| Formula | Symmetry | Theory | Formation energy [eV per atom] |
|---|---|---|---|
| marcasite-type OsTe2 | - | r2SCAN | -0.15 |
| tetragonal Mg3CrRu2 | I-4m2, no. 119 | r2SCAN | 0.03 |